Calculations on SrCu2O2(1 0 0) in I41/amd, #141 with r2SCAN+rVV10 (remark: may be polar) yield a surface energy σ of 1.12 J/m^2.

With r²SCAN, we obtain for Sr2P2S6(1 0 -2) in P21/c, #14 a surface energy σ of 0.30 J/m^2.

Calculations on the (001) surface of Ag3In(PO4)2 in C2/m with r²SCAN yield a surface energy σ of 0.57 J/m^2.

With r²SCAN, we obtain for the (21-30) surface of Zr2TcAl3 in P63/mmc a surface energy σ of 1.91 J/m^2.

With r²SCAN, we obtain for Heusler ScNi2In(1 1 1) (spin-restricted) a surface energy σ of 1.68 J/m^2.

With r²SCAN, we obtain for the (10-10) surface of Pt3Tl2 in P63/mmc a surface energy σ of 0.93 J/m^2.

Calculations on La3Au4(10-10) in R-3, #148 with r²SCAN yield a surface energy σ of 0.91 J/m^2.

With r²SCAN, we obtain for Y3Ni19B10(0 1 0) in C2/m, #12 (spin-restricted) a surface energy σ of 2.12 J/m^2.

Calculations on Mg8FeIn7F40(1 0 -1) in C2, #5 with r²SCAN yield a surface energy σ of 0.87 J/m^2.

Calculations on MgSbF5(0 1 0) in P21/c, #14 with r²SCAN yield a surface energy σ of 0.31 J/m^2.

Calculations on NaGaCl4(0 1 1) in P212121, #19 with r²SCAN yield a surface energy σ of 0.10 J/m^2.

Calculations on CsCl-type AuZn(2 2 1) with r²SCAN yield a surface energy σ of 0.94 J/m^2.

With r²SCAN, we obtain for NiRh3Cd2(20-25) in R-3m, #166 (spin-restricted) a surface energy σ of 1.64 J/m^2.

With r2SCAN+U, we obtain for the (100) surface of MnV2O5 in Cmcm a surface energy σ of 0.89 J/m^2.

With r²SCAN, we obtain for the (013) surface of NdMg2Ga4 in Immm a surface energy σ of 0.85 J/m^2.

Calculations on LiCu7In8Te16(1 0 1) in I-4, #82 with r²SCAN (remark: may be polar) yield a surface energy σ of 0.42 J/m^2.